First-principles data

Y-site Bi in AlB2-type B₂Y (on 1 of 8 sublattice sites) was studied in rev-vdW-DF2 (remark: doubtful: it includes the strain energy of another functional's geometry), where its substitution energy equals 3.81 eV. Ge-site As in Al₃Ca₃Ge₂Pd (P31m) (on 1 of 6 sublattice sites) was studied in HSE, where its substitution energy equals -1.20 eV. Ir-site Cu in AlCoIrTi (F4̄3m) (on 1 of 8 sublattice sites) was studied in PET-OMat-S (machine-learned potential), where its substitution energy equals 1.71 eV. Si-site Sn in CdCu₂Se₄Si (Pmn2₁) (on 1 of 4 sublattice sites) was studied in r²SCAN, where its substitution energy equals 0.36 eV. Within GGA-PBEsol, Ge-site Sn in GeV₇ (Pm3̄) (on 1 of 4 sublattice sites) is found to have a substitution energy of 1.22 eV. Within r2SCAN+rVV10, Rh-site Fe in Al₇Rh₂Ru₅ (P2/m) (on 1 of 4 sublattice sites) (remark: doubtful: it includes the strain energy of another functional's geometry) is found to have a substitution energy of 1.55 eV. C-site B in CHf₂Mg (R3m) (on 1 of 7 sublattice sites) was studied in MS0 (remark: doubtful: it includes the strain energy of another functional's geometry), where its substitution energy equals 1.10 eV. Within HSE, Cr-site vanadium in BaCrO₄ (Pnma) (on 1 of 8 sublattice sites) is found to have a substitution energy of -0.88 eV. Within DFT-LDA, Co-site Ir in AlCoRuTa (F4̄3m) (on 1 of 8 sublattice sites) (remark: doubtful: it includes the strain energy of another functional's geometry) is found to have a substitution energy of -0.57 eV. N-site B (next to 4 Al) in Al₂MoN₄W (P3m1) (on 1 of 16 sublattice sites) was studied in r2SCAN+SOC, where its substitution energy equals 7.45 eV. Within GGA-PBEsol, O-site P (site 3 of 3) in F₂O₃Te₂ (P1̄) (on 1 of 12 sublattice sites) (remark: doubtful: it includes the strain energy of another functional's geometry) is found to have a substitution energy of 4.18 eV. Within MS0, Cu-site Te in 2H-AlCuO₂ (P6₃/mmc) (on 1 of 8 sublattice sites) (remark: doubtful: it includes the strain energy of another functional's geometry) is found to have a substitution energy of 0.58 eV. Se-site Bi (site 4 of 4) in Cd₂MgSSe₂ (Cm) (on 1 of 12 sublattice sites) was studied in r2SCAN+D4 (remark: doubtful: it includes the strain energy of another functional's geometry), where its substitution energy equals 3.42 eV. Within DFT-LDA, Au-site Pb (next to 9 Au and 3 Sn) in ζ′-Au₅Sn (on 1 of 20 sublattice sites) (remark: doubtful: it includes the strain energy of another functional's geometry) is found to have a substitution energy of 0.59 eV. Within r²SCAN, Co-site Hf in Co₃Si (P6₃/mmc) (on 1 of 18 sublattice sites) is found to have a substitution energy of 0.08 eV. Ru-site Ni in Ga₃Mg₃Ru₂ (P6̄2m) (on 1 of 6 sublattice sites) was studied in mBEEF (remark: doubtful: it includes the strain energy of another functional's geometry), where its substitution energy equals 0.11 eV.